First-principles data

Bi$_2$CaIn$_2$Sn (#26), (110) surface, 4.2 Å thick film by r2SCAN -> CBM depth below vacuum 3.89 eV
In$_4$SSe$_3$, 2D form by PBEsol (remark: doubtful) -> CBM depth below vacuum 4.35 eV
Ba$_4$BiOP (#107), (100) surface, 5.1 Å thick film by HSE06 -> CBM depth below vacuum 1.22 eV
monoclinic NaS$_2$Sb, (001) surface, 11.3 Å thick film by HSE06 -> CBM depth below vacuum 3.67 eV
Ge3SiC (Cm), (010) surface, 7.3 Å film by PBEsol -> CBM depth below vacuum 4.50 eV
FrK$_2$NbO$_4$ (#121), (100) surface, 9.7 Å thick film by r2SCAN -> CBM depth below vacuum 2.10 eV
Au$_2$Ba$_2$Sn (#71), (100) surface, 4.8 Å thick film by HSE06 -> CBM depth below vacuum 2.29 eV
Sb$_5$ScSe$_6$Te$_3$, 2D form by SCAN+rVV10 (remark: doubtful) -> CBM depth below vacuum 3.97 eV
BiCsMg (#129), (100) surface, 12.5 Å thick film by HSE06 -> CBM depth below vacuum 2.49 eV
CaMg2S3 (P-3m1), (11-20) surface, 9.4 Å film by PBEsol -> CBM depth below vacuum 2.84 eV
InGeTe (R-3m), sheet, 1 layer by HSE12 -> CBM depth below vacuum 4.63 eV
AlF$_5$V (#71), (001) surface, 3.8 Å thick film by r2SCAN -> CBM depth below vacuum 6.41 eV
Pb2O3 (P21/c), (001) surface, 14.4 Å film by r2SCAN+rVV10 -> CBM depth below vacuum 4.38 eV
InO$_4$Ta (#65), (100) surface, 16.9 Å thick film by HSE06 -> CBM depth below vacuum 5.70 eV
AsIn$_4$P$_3$ (#156), (11$\bar{2}$0) surface, 6.3 Å thick film by PBEsol+D3(BJ) -> CBM depth below vacuum 4.17 eV
InGaPSb (P3m1), (11-20) surface, 6.3 Å film by PBEsol+D3(BJ) -> CBM depth below vacuum 4.65 eV
YSc4N5 (I4/m), (100) surface, 3.6 Å film by r2SCAN -> CBM depth below vacuum 2.35 eV
N$_3$TaZr (#62), (100) surface, 8.6 Å thick film by r2SCAN -> CBM depth below vacuum 4.64 eV
BaCu$_2$Te$_2$ (#62), (010) surface, 4.4 Å thick film by BEEF-vdW -> CBM depth below vacuum 2.99 eV
AgCrSrTe$_3$ (#11), (010) surface, 8.4 Å thick film by HSE06 -> CBM depth below vacuum 4.44 eV
S$_4$SnZr (#31), 2D form, 1 layer thick by HLE17 -> CBM depth below vacuum 7.55 eV
KZrF5 (Immm), (001) surface, 9.1 Å film by LDA -> CBM depth below vacuum 3.49 eV
Cd$_3$S$_5$Zn$_2$ (#5), (100) surface, 13.4 Å thick film by LDA -> CBM depth below vacuum 5.00 eV
double perovskite O$_6$SbSr$_2$Y, (010) surface, 8.8 Å thick film by PBEsol -> CBM depth below vacuum 3.50 eV
AuSbSnTe$_3$ (#11), (010) surface, 8.6 Å thick film by r2SCAN -> CBM depth below vacuum 4.08 eV
La$_2$O$_5$Sr$_2$ (#64), (001) surface, 13.6 Å thick film by vdW-DF-C09 -> CBM depth below vacuum 0.76 eV
AlCdCl$_4$ (#2), 2D form, 2-layer slab by HSE06+D3 -> CBM depth below vacuum 3.12 eV
Al$_3$As$_2$P (#5), (100) surface, 17.8 Å thick film by r2SCAN+rVV10 -> CBM depth below vacuum 4.39 eV
PH4Br (P4/nmm), sheet, 2 layers by TASK -> CBM depth below vacuum 2.39 eV
At$_4$MgSn (#12), 2D form, 2-layer slab by MGGAC -> CBM depth below vacuum 3.16 eV
I$_7$Nb$_3$Te (#156), 2D form, 1 layer thick by HSE12s (remark: doubtful) -> CBM depth below vacuum 3.91 eV
Cr$_2$O$_3$, (010) slab, ~8 Å thick, outermost Cr replaced by Al by MS-B86bl -> CBM depth below vacuum 3.46 eV